r2SCAN on r2SCAN+rVV10 geometries predicts that a surface Zr atom (bonded to 6 O; 1.3 Å below the adsorbate-free surface's top heavy atom) beside intact adsorbed GaMe3 on hydroxylated monoclinic ZrO2(-111), with 4.5 bridging OH per nm² (coverage 0.75 per nm²) (remark: a bond of the surface opens) has a Bader charge of Zr (ground state) of 2.65 e.